| Formula | Space group | System | Theory | Remark | Result |
|---|---|---|---|---|---|
| Sn₂SrTe₃ | P-3m1, trigonal | - | r2SCAN+rVV10 | - | volume per atom 34 A^3/atom |
| PbRh₂Cr | I4/mmm, tetragonal | fixed CrRh₂Sn cell | MS0 | - | magnetic moment 0.0 μ_B/atom |
| C₁₄H₆Br₂O₂ | P-1, triclinic | 8 GPa | rVV10 | doubtful | conduction-band effective mass 1.53 m0 |
| Hg₅Mg₂STe₆ | Cm, monoclinic | - | DFT (r2SCAN) | - | enthalpy of formation -0.4 eV per atom |